PET-OMat-S (machine-learned potential) predicts that Ag<sub>4</sub>Al (Cmmm, #65) has an E<sub>f</sub> of 0.0 eV per atom.